DFT results

| Crystal | Symmetry | System | measured | Functional | Result |
|---|---|---|---|---|---|
| GeBi2Sb2Te7 | P3m1 | titanium incorporated on the antimony sublattice (TiSb) (site 2 of 2), on 1 of 6 sublattice sites | - | hybrid DFT (HSE06) | computed gap between the highest occupied and lowest unoccupied levels 0.299 eV; total spin moment ms of the cell 1.001 Bohr magnetons; highest spin moment of any atom 1.034 Bohr magnetons |
| indium monoselenide | R3m | - | a = 4.015 Å (rhombohedral), density 5.53 g/cm³ (rhombohedral) | PBE+D3(BJ) | lattice constant a 4.026 Å; lattice parameter c 24.81 Å; ρ_calc 5.543 g/cm3; mean nearest-neighbour (NN) spacing 2.655 Å; mean interlayer d-spacing 8.270 Å |